Al₇N₂P₅ in I-4m2
functional: AM05
remark: doubtful: it includes the strain energy of another functional's geometry
formation energy from the elements: -0.6 eV/atom

CeAg₂N₂ in P-3m1
functional: r2SCAN+D4
formation energy from the elements: -0.4 eV/atom

GaMnV in I4mm
functional: r2SCAN meta-GGA
formation energy from the elements: -0.1 eV/atom

CGeSi₃ in C2/m
functional: r2SCAN meta-GGA
formation energy from the elements: 0.3 eV/atom